First-principles data

LAK on r2SCAN geometries predicts that an In atom (bonded to 5 O at 2.07 to 2.36 Å) in a-InGaZnO4 (cooling rate 270 K/ps) (no defects, quench #1) (remark: such values missed their lab check, which had only other elements; a learned potential made the glass; the sign means little, as η is near 1) has a nuclear quadrupole interaction constant C_Q(¹¹⁵In) of -123 MHz.
HSE06 on r2SCAN geometries predicts that an In atom (bonded to 5 O; 3.79 Å from the defect) at interstitial H (charge -1; as H on metal; nearest metals In at 1.9 Å, In at 2.0 Å, In at 2.8 Å, In at 2.8 Å and In at 3.3 Å) in amorphous In2O3 (remark: such values missed their lab check, which had only other elements; a learned potential made the glass; usually not the lowest form at this charge) has a nuclear quadrupole interaction constant C_Q(¹¹⁵In) of 167 MHz.
r²SCAN predicts that an In atom (bonded to 6 O at 2.13 to 2.21 Å) in amorphous In-Ga-Zn oxide (In:Ga:Zn = 2:1:1) (defect-free, quenched sample 5) (remark: such values missed their lab check, which had only other elements; a learned potential made the glass) has a nuclear quadrupole interaction constant C_Q(¹¹⁵In) of -85 MHz and an electric field gradient asymmetry parameter of 0.42.
HSE06 on r2SCAN geometries predicts that an In atom (bonded to 6 O; 3.74 Å from the defect) at interstitial H (charge -1; as a hydroxyl; nearest metals Zn at 2.3 Å, Ga at 2.4 Å, In at 2.6 Å, In at 2.6 Å and In at 2.9 Å) in amorphous InGaZnO_x (In/Ga/Zn molar ratio 10/1/1) (remark: such values missed their lab check, which had only other elements; a learned potential made the glass; it may ionize in a larger cell; metals trap two of the electrons, and in HSE06 such forms are almost never as stable as charge +1; includes a lasting rearrangement of the glass; the sign means little, as η is near 1) has a nuclear quadrupole interaction constant C_Q(¹¹⁵In) of 129 MHz.